Computed values

Task: estimate the AM05 result for ordered MgSi0.5Ge0.5As2 (space group I-4).
Answer: volume 24.6 Å³ per atom

Task: estimate the EV93 result for ordered LiInS0.5Te1.5 (space group C2).
Answer: mean electronic relative permittivity 6.044 and long-wavelength refractive index (mean over directions) 2.458